cleavage of the Si–N bond by aqueous F⁻ in the Si(OH)3-NHCH3 cluster model of SiCN, explicit solvation by 3 further H2O, 1 mol dm⁻³ etchant, by an associative mechanism by ωB97M-V/C-PCM//B3LYP-D4 (remark: this method missed its lab check; ωB97M-V's Si-N barriers are far below those from measured etch rates) → ΔG‡ at 25 °C (maximum rise in G from the reactants or any prior minimum) 43.2 kJ/mol, log10 k (Eyring, per bond, k in s⁻¹, 25 °C, 1 M etchant) 5.2
F⁻-mediated hydrolysis of the Si–O linkage in the SiO2 model compound Si(OH)3-OSi(OH)3 under aqueous conditions, explicit solvation by 3 further H2O, 1 mol dm⁻³ etchant, by an associative mechanism by r²SCAN-D4/SMD//B3LYP-D4 (remark: this method missed its lab check) → ΔG‡ at 25 °C (maximum rise in G from the reactants or any prior minimum) 66.4 kJ/mol, log10 k (Eyring, per bond, k in s⁻¹, 25 °C, 1 M etchant) 1.2